a (111) superlattice of perovskite SrTiO3 and SrSnO3, 2 and 2 cation planes in turn, stress-free, space group Pc, pseudocubic axes a ≤ b ≤ c, single domain at 0 K and fixed strain; r2SCAN+rVV10 with PBEsol's Born charges and ε∞ (remark: this method missed its lab check; omits the quantum motion that keeps real SrTiO3 non-polar); average static dielectric constant: 54.6; static dielectric constant perpendicular to the layers: 32.1; total (electronic + ionic) dielectric constant along a: 52.4; b-axis static k value: 55.7; c-axis static κ: 55.7
Sb adatom on a free-standing 1H-TaS2 monolayer containing a single top-layer S vacancy; r2SCAN+rVV10 on rev-vdW-DF2 geometries (remark: not checked against measurements; noisy, as this method makes the sheet falsely magnetic); penetration barrier from above, relative to the landing site: 3.87 eV; out-of-plane diffusion barrier across the sheet from the bottom side, from the landing site: 2.82 eV
amorphous InGaZnO4 quenched at 270 K/ps, O atom (neighbours Ga at 1.88 Å (which has 4 O), Ga at 1.97 Å (5 O), In at 2.24 Å (5 O), In at 2.55 Å (6 O)), defect-free quenched configuration #3, spectral broadening 1 eV, measured ZnO peak used as the energy calibration standard; r2SCAN with half a core hole (remark: such values missed their lab check; a learned potential made the glass); X-ray absorption onset E_onset at the O K edge (0.25 Mb criterion): 532.33 eV; centre of gravity of the oxygen K-edge X-ray absorption spectrum over 528–548 eV: 538.74 eV; O K-edge XAS peak position (1st of 2 peaks): 535.5 eV; photon energy of O K-edge absorption peak 2 of 2: 543.9 eV
an adlayer of CHC on Co/Si-terminated CoSi2(110), 1.21 nm² cell; optB88-vdW//rev-vdW-DF2 (remark: not checked against measurements; lies above a mixture of thinner and denser layers in rev-vdW-DF2); average formation energy per adsorbate at a coverage of 7.4 nm⁻², relative to gas-phase CH4 and H2: 3.56 eV; average formation energy per adsorbate at a coverage of 8.2 nm⁻², relative to gas-phase CH4 and H2: 3.66 eV
clean Mo(110), reaction [O]* + Mo(CO)6 → [O]Mo(CO)5* + CO at a full inhibitor layer of pivalic acid (bound by tBuCOOH → C5H9O* + O* + ½ H2; 2.6 per nm²), supercell area 1.54 nm², p_gas = 10 Pa; transition-state theory on r2SCAN+rVV10 (remark: not checked against measurements; no saddle was found; the products lie above the transition state; with estimated vibrations); log10(r_fwd / s⁻¹) per site at 250 °C, reverse reaction neglected: -7.2
wurtzite gallium(III) nitride, interstitial O, q = -2, defect density 1×10²⁰ cm⁻³, without phonon-carrier scattering; PBEsol (partly with r2SCAN force constants) + T-matrix and Boltzmann transport (remark: the same calculation in r2SCAN missed its lab check on dopants that give free carriers; the defect's scattering is probably a little low); ⟨τph-def⁻¹⟩ at 1 THz: 0.29 ns⁻¹; ⟨τph-def⁻¹⟩ at 1.5 THz: 1.6 ns⁻¹; ⟨τph-def⁻¹⟩ at 2 THz: 5.9 ns⁻¹; ⟨τph-def⁻¹⟩ at 3 THz: 64 ns⁻¹; ⟨τph-def⁻¹⟩ at 4 THz: 87 ns⁻¹; ⟨τph-def⁻¹⟩ at 6 THz: 75 ns⁻¹
isolated slab with 5 metal-atom layers built from bulk ferroelectric Pca21 ZrO2 in the (111) orientation, polar along c, 1×2 lateral cell, O²⁻ excess on the positive face and equal deficit on the negative face, each 1 per 92 Å²; one-shot HSE06 on r2SCAN+rVV10 orbitals and geometries (remark: this method missed its lab check; the k-mesh can miss a band edge); ionization energy from the bulk VBM at the positive polar surface: 8.12 eV; IP (bulk VBM, P⁻ surface): 7.84 eV
one Al atom on free-standing pristine monolayer 1H-MoS2, at 4% biaxial tension, where it lands, in a periodic sheet of 81 atoms; HSE06+rVV10 on r2SCAN+rVV10 geometries (remark: the spin state depends on the k-mesh); HOMO energy relative to the vacuum level on the atom's side: -5.11 eV; E_LUMO − E_vac (atom side): -4.77 eV
zinc–hafnium neutral-atom pair in isolation, lowest state identified, spin-unrestricted SCF; scalar-relativistic r2SCAN; ⟨S²⟩(R = 2.4 Å): 2.24; ⟨S²⟩(R = 2.6 Å): 2.20
silicon-doped R3m InGaZnO4 with a dopant concentration of 1.4×10²¹ cm⁻³ (11.1% of the indium sites), Ga and Zn ordered into separate layers, periodic impurities in the neutral charge state, lattice vectors from r2SCAN before doping, SOC off; HSE06 on r2SCAN geometries (remark: this method missed its lab check); BM shift (undoped host, RBA, same electron density n): 1.341 eV; rigid-band electron optical effective mass of the undoped host at equal carrier density: 0.455 m0; bare plasma energy for the same number of electrons in the rigid bands of the undoped host: 2.03 eV
a-InGaZnO (In:Ga:Zn = 2:1:1), O atom (bonded to 3 In and 1 Ga at 2.02 to 2.27 Å), quenched, defect-free, sample ID 2; LAK on r2SCAN geometries (remark: such values missed their lab check; a learned potential made the glass); C_Q (e²qQ/h) of ¹⁷O: -3.53 MHz
clean Ru(0001), reaction RuCp2 → C10H9Ru* + H* (by C-H scission; RuCp2 = bis(cyclopentadienyl)ruthenium) at a full inhibitor layer of (dimethylamino)trimethylsilane (bound by SiMe3(NMe2) → SiC5H14N* + ½ H2; 1.9 per nm²), less one molecule per cell,, surface cell area 1.57 nm²; r2SCAN+rVV10 (remark: other bonds change too; the inhibitors move aside, over an unknown barrier); reacting C-H distance at the transition state: 1.53 angstrom; reacting H-Ru distance at the transition state: 1.66 angstrom; reacting C-Ru distance at the transition state: 2.02 angstrom
wurtzite beryllia, Cl(i) migration, path: the lowest for long-range travel, charge -1; DFT-r2SCAN (remark: a rival form or path lies close; it may have changed its form; not checked against measurements); hopping barrier for (001) biaxial strain of +2%: 1.977 eV
a-Si3N4 with 4.3 NH2/nm² and 4.3 NH/nm², reaction [C2H3O2]* + MoO2Br2 → Br* + [C2H3O2]MoO2Br at a full inhibitor layer of acetic acid (bound by AcOH + NH2* → C2H3O2* + NH3; 4.3 per nm²), surface cell area 1.16 nm²; r2SCAN+rVV10 (remark: not checked against measurements; from a constrained structure, not a true saddle; its edge-sharing tetrahedra may be unusually reactive; one patch of a glass that a learned potential made; the slab has a lower form); ΔE‡ relative to the separated reactants: 1.42 eV; activation barrier relative to the adsorbed state: 2.40 eV
polar orthorhombic (Pca21) ZrO2 with Y on 6.25% of the cation sites and Nb on 6.25% of the cation sites, stress-free, one quasi-random Zr28Y2Nb2O64 cell; DFT-r2SCAN (remark: not checked against measurements); average high-frequency dielectric constant ε∞: 5.07
CHNC(CH3)NC* dissociation into CH3CNCH* and CN* on Ir(111); harmonic transition-state theory on rev-vdW-DF2 (remark: this method missed its lab check on barriers); 200 °C forward rate constant, log10(k/s⁻¹): -4.2; 300 °C forward rate constant, log10(k/s⁻¹): -1.2; 400 °C forward rate constant, log10(k/s⁻¹): 1.0; lg(k_rev/s⁻¹) at 300 °C, site-normalised, unit coverages: 7.4